| Compound | Case | Functional | TS distance between the two N atoms that become bonded [Å] | Transition-state interatomic distance of the N–Al bond made in the reaction [Å] | TS bond length of the N–N bond that is cleaved [Å] | Lower bound on the imaginary mode frequency at the first-order saddle point [cm⁻¹] |
|---|---|---|---|---|---|---|
| clean AlN(000-1)-2×2 with Al adatoms | reaction NH2N(CH3)2(g) → NH2* + N(CH3)2* (dissociative adsorption; NH2 goes to the N rest atom and N(CH3)2 to the Al adatom) at an adatom and the nearest rest atom (bare Al and bare N), 1.00 nm² cell | r2SCAN+rVV10 | 2.24 | 1.90 | 1.98 | 318 |